DFT results

H₃O₂Fe₂As₄F₂₅ (C2/m) was studied in r²SCAN+U+rVV10, where its crystallographic density Dx equals 3.16 g/cc.

Within r2SCAN, ScMn3Si (P21/m) is found to have a crystallographic density Dx of 4.99 g/cc, an energy above the lowest-energy combination of other phases of 21 meV atom⁻¹, an energy of cohesion of 4.06 eV/atom and a density of states at the Fermi energy of 0.72 per eV per atom.

LaYIrO₅ (lanthanum yttrium iridium oxide) (C2/m) was studied in r2SCAN, where its crystallographic density Dx equals 7.25 g/cc, its energy above the lowest-energy combination of other phases equals 45 meV atom⁻¹ and its energy of cohesion equals 6.38 eV/atom.

Within r²SCAN+rVV10, Ru₂O₅ (ruthenium oxide) (C2/c) is found to have a crystallographic density Dx of 6.41 g/cc, an energy of cohesion of 5.02 eV/atom and a density of states at the Fermi energy of 0.057 per eV per atom.

TiNbO4 (C2/m) was studied in r²SCAN+U, where its crystallographic density Dx equals 5.10 g/cc and its energy above the lowest-energy combination of other phases equals 29 meV atom⁻¹.

Within r²SCAN+rVV10, TaNb₂Se₅ (tantalum niobium selenide) (P2₁/m) is found to have a crystallographic density Dx of 7.44 g/cc, an energy above the lowest-energy combination of other phases of -7 meV atom⁻¹, an energy of cohesion of 5.44 eV/atom and a density of states at the Fermi energy of 0.34 per eV per atom.

Sn₅Si (tin silicide) (P6₃/mcm) was studied in r2SCAN, where its crystallographic density Dx equals 5.33 g/cc, its energy above the lowest-energy combination of other phases equals 55 meV atom⁻¹, its energy of cohesion equals 3.44 eV/atom and its density of states at the Fermi energy equals 0.01 per eV per atom.

Within r2SCAN, Fe₃N₃H₂ (Cmcm) is found to have a crystallographic density Dx of 4.47 g/cc, an energy above the lowest-energy combination of other phases of 116 meV atom⁻¹ and an energy of cohesion of 4.22 eV/atom.

Within r2SCAN, Ba3GeSe5 (I4/mcm) is found to have a crystallographic density Dx of 5.22 g/cc and an energy of cohesion of 4.25 eV/atom.

Pt₂IrO₆ (platinum iridium oxide) (Pnnm) was studied in r2SCAN, where its crystallographic density Dx equals 11.68 g/cc, its energy of cohesion equals 4.66 eV/atom and its density of states at the Fermi energy equals 0.135 per eV per atom.

Ag₅AlS₄ (silver aluminum sulfide) (P4̄2₁m) was studied in r²SCAN+rVV10, where its crystallographic density Dx equals 5.70 g/cc, its energy above the lowest-energy combination of other phases equals 19 meV atom⁻¹ and its energy of cohesion equals 3.60 eV/atom.

TiRu3O6 (P-1) was studied in r²SCAN+U, where its crystallographic density Dx equals 6.84 g/cc, its energy above the lowest-energy combination of other phases equals 84 meV atom⁻¹ and its density of states at the Fermi energy equals 0.36 per eV per atom.

Within r2SCAN, CaCuMgVSe4 (P21/m) is found to have a crystallographic density Dx of 4.63 g/cc, an energy above the lowest-energy combination of other phases of 119 meV atom⁻¹ and an energy of cohesion of 4.01 eV/atom.

Within r2SCAN, AlGe₁₂ (aluminum germanide) (P4̄3m) (spin-paired calculation) is found to have a crystallographic density Dx of 5.05 g/cc, an energy of cohesion of 3.83 eV/atom and a density of states at the Fermi energy of 0.081 per eV per atom.

Cu₂AgSbO₄ (Pm) was studied in r²SCAN+rVV10, where its crystallographic density Dx equals 6.63 g/cc, its energy above the lowest-energy combination of other phases equals 101 meV atom⁻¹, its energy of cohesion equals 4.10 eV/atom and its density of states at the Fermi energy equals 0.09 per eV per atom.

Within r²SCAN+rVV10, Al₂Sn₃N₄ (aluminum tin nitride) (R3m) is found to have a crystallographic density Dx of 5.96 g/cc, an energy above the lowest-energy combination of other phases of 88 meV atom⁻¹, an energy of cohesion of 4.79 eV/atom and a density of states at the Fermi energy of 0.11 per eV per atom.

SrPtSe₂ (strontium platinum selenide) (C2/m) was studied in r2SCAN, where its crystallographic density Dx equals 6.91 g/cc, its energy above the lowest-energy combination of other phases equals 69 meV atom⁻¹ and its energy of cohesion equals 4.45 eV/atom.

Within r²SCAN+U, W₆Fe₃Mn₁₂NiNaO₃₆ (P1) is found to have a crystallographic density Dx of 6.13 g/cc and an energy above the lowest-energy combination of other phases of 82 meV atom⁻¹.

Within r²SCAN+rVV10, Cu₂Se₃ (copper selenide) (Pmn2₁) is found to have a crystallographic density Dx of 6.25 g/cc, an energy above the lowest-energy combination of other phases of 28 meV atom⁻¹, an energy of cohesion of 3.41 eV/atom and a density of states at the Fermi energy of 0.58 per eV per atom.

Within r2SCAN, Sr₂Zn₂TiN₄ (strontium zinc titanium nitride) (P1̄) is found to have a crystallographic density Dx of 5.11 g/cc, an energy above the lowest-energy combination of other phases of 12 meV atom⁻¹ and an energy of cohesion of 4.32 eV/atom.

Zn₂In₂Se₅ (zinc indium selenide) (P2₁) was studied in r²SCAN+rVV10, where its crystallographic density Dx equals 5.38 g/cc, its energy above the lowest-energy combination of other phases equals 13 meV atom⁻¹ and its energy of cohesion equals 3.21 eV/atom.

Within r2SCAN, BaZrWN₄ (barium zirconium tungsten nitride) (P1̄) is found to have a crystallographic density Dx of 6.75 g/cc, an energy above the lowest-energy combination of other phases of -93 meV atom⁻¹ and an energy of cohesion of 6.27 eV/atom.

Within r²SCAN+U, Bi₄Fe₂O₉ (bismuth iron oxide) (Pc) is found to have a crystallographic density Dx of 8.01 g/cc.

Within r2SCAN, TiAg₅Hg intermetallic (Pmma) is found to have a crystallographic density Dx of 10.49 g/cc, an energy above the lowest-energy combination of other phases of 24 meV atom⁻¹, an energy of cohesion of 2.80 eV/atom and a density of states at the Fermi energy of 0.32 per eV per atom.